Simulation summary

We ran DFT (r2SCAN) on YPt5Si (space group P4/mmm) and found that its ΔH_f is -1.0 eV atom⁻¹.

We ran r2SCAN+U on CuScO3 (space group P63/mmc) and found that its calculated E_gap is 0.0 eV.

When the (121) surface of Mg8Cd7PbSn16P32 (space group P-4) is calculated with DFT (r2SCAN) (remark: perhaps lowered by a distortion), the γ_surf is 0.8 J m-2.

We ran DFT (r2SCAN) on GeSiS3 (space group P21/c) and found that its bulk modulus is 11 GPa.

We ran r2SCAN+rVV10 on Na2CuAs (space group Cmcm) and found that its bulk modulus is 36 GPa.

We ran DFT (r2SCAN) on the (101) face of Pt2CuIn (space group P4/mmm) and found that its γ_surf is 1.5 J m-2.

When Gd2IrTe (space group P21/m) is calculated with r2SCAN+rVV10 (remark: the magnetic order is undecided), the maximum atomic magnetic moment μ_max is 7.09 Bohr magnetons, the μ_0M_s is 0.00 T, the magnitude of the spin polarisation P at the Fermi energy is 0.00 % and the energy gain of the FM state over the most stable alternative spin configuration is -2 meV per magnetic atom.

When LiCd2Al5Te10 (space group P1) is calculated with derived from HSE06, and from the study of doping limits (r2SCAN+rVV10, against HSE06's band edges), the doping-limit window width is 0.79 eV.

We ran DFT (r2SCAN) on MgBe3S4 (space group P3m1) and found that its electron effective mass m* is 0.53 m_0.

We ran DFT (r2SCAN) on the (0001) face of K7NaSn8O12 (space group R32) (remark: may be polar) and found that its γ_surf is 0.5 J m-2.

When CsV4O10 (space group C2/m) is calculated with DFT (r2SCAN), the calculated E_gap is 0.0 eV.

We ran DFT (r2SCAN) on CaAg3F6 (space group C2/m) and found that its net spin moment is 0.0 μ_B/atom.

When the (001) surface of Sr10Al4Si6O (space group Immm) is calculated with DFT (r2SCAN) (remark: on (001), C next to Sr, H to Si), the CH4 dissociated-state energy with the fragments next to each other (r2SCAN meta-GGA) is 0.55 eV.

We ran DFT (r2SCAN) on Sr3Ge4 (space group Cmcm) and found that its shear modulus G is 24 GPa and its tensile modulus is 59 GPa.

When ZrNb2S7 (space group P21/m) is calculated with r2SCAN+rVV10, the shear modulus G is 23 GPa and the tensile modulus is 58 GPa.

When the (001) face of W3TeS5 (space group Cmc21) is calculated with r2SCAN+rVV10, the γ_surf is 0.2 J m-2.

When SrMg2Ni9 (space group P4/mbm) (elements: metals) is calculated with DFT (r2SCAN), the formation energy of the most stable exchange antisite pair is 0.95 eV.

We ran DFT (PBEsol) on TaCu6Ga6 (space group Immm) and found that its net spin moment is 0.0 μ_B/atom.

We ran DFT (r2SCAN) on Ti7N8 (space group P-3m1) and found that its V/N is 10 Å3/atom.

We ran hybrid DFT (HSE06) on Rb2GeO3 (space group Cmc21) (no spin) and found that its calculated E_gap is 4.6 eV.

We ran r2SCAN+rVV10 on cubic SrVO3 (space group Pm-3m) and found that its ρ is 5.51 g cm⁻³, its energy relative to the most stable decomposition products is -31 meV atom⁻¹, its cohesive energy E_c is 6.20 eV atom⁻¹ and its total density of states (TDOS) at E_F is 0.27 per eV per atom.

We ran DFT (r2SCAN) on MnSiN2 (space group Pna21) and found that its ΔH_f is -1.0 eV atom⁻¹.

We ran DFT (r2SCAN) on Rb4BaSrTh2O8 (space group C2/m) and found that its bulk modulus is 65 GPa.

When NaMgSbO4 (space group Pbcn) is calculated with DFT (r2SCAN), the V/N is 12 Å3/atom.